Simulation summary

The neutral F(i) defect in ordered W0.5Mo0.5S2 (R3m) (24-atom supercell, elemental reference states) was studied in PET-MAD-S 1.6+D3(BJ) (machine-learned potential), where its E_f equals -0.51 eV.
A (110) slab of half-Heusler NiHfSi (10.1 Å thick film) was studied in rev-vdW-DF2 (remark: doubtful: it includes the strain energy of another functional's geometry), where its specific surface energy equals 2.61 J m-2.
Within r2SCAN, the neutral Zn(i) defect in ZnScSi (P-6m2) (periodic cell with 36 atoms) is found to have a maximum change in position of a host atom of 0.681 Å.
ordered AlP0.875Sb0.125 (Cm) was studied in LDA, where its calculated bandgap equals 0.73 eV.
Within PBE, the (001) surface of WGe2 (I4/mmm) (8.2 Å film) is found to have a DOS near E_F (about ±0.2 eV) of 0.632 states/eV per atom.
The neutral Vac(Ti) defect (next to 2 C and 4 N) in Ti4CN3 (Pm-3m) (periodic cell with 32 atoms) was studied in PBEsol, where its mean radial displacement of the defect's first coordination shell (positive outward) equals 0.044 Å and its maximum change in position of a host atom equals 0.071 Å.
A (10-10) slab of AlNi (R-3m) (5.5 Å thick film) was studied in PBE, where its DOS near E_F (about ±0.2 eV) equals 0.756 states/eV per atom.
Cu2CdMgO4 (Pm) was studied in r2SCAN, where its DOS near E_F (about ±0.4 eV) equals 0.407 states/eV per atom, its spin polarization near the Fermi level equals -73.00 % and its largest local spin magnetic moment μ_spin equals 0.612 μB.
A (11-20) slab of TaSi3C4 (P3m1) (7.8 Å thick film) was studied in RPBE, where its E_vac − E_F equals 4.05 eV.
A sheet of ZnSn3O4 (I4mm) (2 layers) was studied in PBE+D3(BJ) (remark: doubtful), where its IP equals 5.07 eV.
hcp Hf (P63/mmc) was studied in rev-vdW-DF2 (remark: doubtful), where its Fermi-surface average of v_F equals 3.672 10⁵ m/s.
The Bi(Sn) defect in a sheet of SnTiS2Se2 (Bi doping level: 25%) was studied in PBEsol, where its DOS near E_F (about ±0.4 eV) equals 0.225 states/eV per atom.
Within rVV10, a 2D slab of CrCuBr4 (P2/m) (number of layers: 1) is found to have a ⟨d_NN⟩ of 2.564 Å, a vertical distance between the top and bottom atoms of 3.087 Å, a lattice parameter a of 3.711 Å and a length of lattice vector b of 6.751 Å.
A (11-20) slab of ordered Cd0.5Hg0.5Te (P3m1) (7.0 Å thick film) was studied in PW91 (remark: doubtful: it includes the strain energy of another functional's geometry), where its specific surface energy equals 0.14 J m-2.
Within PBEsol, a (11-20) slab of Sn2GePb (P3m1) (9.0 Å thick film) (remark: doubtful) is found to have a DOS near E_F (about ±0.2 eV) of 0.321 states/eV per atom.
A (10-10) slab of NbTa2C3 (P-3m1) (8.2 Å thick film) was studied in r2SCAN, where its DOS near E_F (about ±0.2 eV) equals 0.312 states/eV per atom.
A 2D slab of rhombohedral Bi2Te3 (number of layers: 1) was studied in rev-vdW-DF2, where its CBM depth below vacuum equals 4.61 eV. Measurements on Bi2Te3 (R-3m) find an electron affinity of 5.2 eV.
Within PBE, a (001) film of PtCu2Al2 (about 13 Å thick ({110} on the underlying tetragonal axes)) is found to have a DOS near E_F (about ±0.2 eV) of 0.294 states/eV per atom.
Within LDA, the neutral Vac(Nb) defect in Ga3Nb2Hf3 (P63/mcm) (periodic cell with 32 atoms) is found to have a DOS near E_F (about ±0.4 eV) of 0.676 states/eV per atom.
Within PBE, a (110) slab of B11 CuTi (8.8 Å thick film) is found to have a ⟨d_NN⟩ of 2.562 Å, a height difference between the highest and lowest nuclei in the film of 6.579 Å and a closest atom–atom distance of 2.534 Å.
W3TaGe4Si4 (Cm) was studied in r2SCAN, where its mean W–neighbor distance (10 nearest neighbors) equals 2.671 Å and its mean Ta–neighbor distance (10 nearest neighbors) equals 2.704 Å.
Within rVV10, PdSeS (P21/c) is found to have a lattice parameter a of 5.769 Å, a length of lattice vector b of 5.849 Å and a lattice constant c of 7.490 Å.
Mo2Ti2CN (I-4m2) was studied in PET-OMat-S (machine-learned potential), where its mean atomic volume equals 12.8 Å³/atom.
A neutral Rh-on-Pd antisite in RhPd2 (P-3m1) (27-atom cell, Pd-rich) was studied in r2SCAN+SOC (remark: doubtful: it includes the strain energy of another functional's geometry), where its E_f equals -0.09 eV.
The neutral Al(Sc) defect (site 1 of 2) in ordered Sc0.8Al0.2N (C2/m) (periodic cell with 30 atoms) was studied in PBE, where its mean radial displacement of the defect's first coordination shell (positive outward) equals -0.072 Å and its maximum change in position of a host atom equals 0.117 Å.
Within PBEsol, Pt5PdGe3 (Amm2) is found to have a lattice parameter a of 3.545 Å, a length of lattice vector b of 11.56 Å, a lattice constant c of 6.662 Å, a crystal density of 15.81 g/cm³, a ⟨d_NN⟩ of 2.501 Å and a closest atom–atom distance of 2.442 Å.
Within PBE, the neutral Vac(Ti) defect in rutile TiO2 (P42/mnm) (O-rich case, periodic cell with 48 atoms) (remark: doubtful) is found to have an E_f of 5.17 eV.
The I(S) defect in ZnCdSSe (P3m1) (1 of 9 replaced) was studied in BLYP+D3 (remark: doubtful: it includes the strain energy of another functional's geometry), where its substitution energy E_sub equals 1.40 eV.
Within PBE, Zr2HfO6 (C2) (remark: doubtful: it includes the strain energy of another functional's geometry) is found to have an E_f of -3.16 eV atom⁻¹.
Within PBE, the neutral Se(Ga) defect in a sheet of GaSe (periodic cell with 36 atoms) is found to have a calculated maximum gap around the Fermi energy of 0.563 eV and a calculated energy gap between occupied and unoccupied states of 0.000 eV.
A (001) slab of pyrite PtP2 (5.7 Å thick film) was studied in PBEsol, where its IP equals 5.44 eV.
A (110) film of Ni (about 9 Å thick, with Pd for the outermost Ni) was studied in PBE, where its E_vac − E_F equals 4.76 eV.